Calculated properties

Formula, Space group, Case, Method, Scalar surface stress ½ Tr f (positive if tensile) [N/m]
terbium manganese silicide (TbMnSi), "P4/nmm, no. 129", "(102) facet, Si termination above Tb and Mn", DFT-r2SCAN, 0.6
strontium silver antimonide (Sr3Ag4Sb4), "Immm, no. 71", "(011) facet, SrAg termination above Sb", r2SCAN+rVV10, 1.1
elpasolite Cs2AgSbCl6 (110) surface, -, a half-occupied layer of Cl termination above Cs2AgSbCl2, r2SCAN+rVV10, 0.2
silver hafnium telluride (Ag2HfTe3), "C2/m, no. 12", "(20-1) facet, Te termination above Te and HfTe", r2SCAN+rVV10, 0.6
TlF, Pbcm, "(201) surface, ending in Tl over F", r2SCAN+rVV10, 0.1
RbOH (130) surface, "Cmc21, no. 36", RbH termination above O, DFT-r2SCAN, 0.0
intermetallic Y3Pt2Ga9 (011) surface, "Immm, no. 71", a half-occupied layer of Ga termination above Ga and Y, DFT-r2SCAN, 1.2
β-PbO2, P42/mnm, "(110) surface, ending in O over Pb2O2", DFT-r2SCAN, 1.0
Y3SiTe2 (011) surface, "Immm, no. 71", a half-occupied layer of Y termination above Te, r2SCAN+rVV10, 0.6
calcium hafnium sulfide (Ca2HfS4), "Cmmm, no. 65", "(201) facet, S termination above Ca2HfS2", DFT-r2SCAN, 0.5
titanium molybdenum carbide (Ti2Mo2C3), "C2/m, no. 12", "(001) facet, Mo termination above C", DFT-r2SCAN, 0.8
potassium mercury oxide (K2HgO2), "I4/mmm, no. 139", "(110) facet, K2HgO2 termination above K2HgO2", DFT-r2SCAN, 0.5